Compound & Symmetry & Theory & Theoretical minimum direct band gap [eV] & expt. \\
\hline
α-quartz GeO2 & P3121 & r²SCANh & 5.34 & band gap = 6.6 eV (hexagonal, quartz type) \\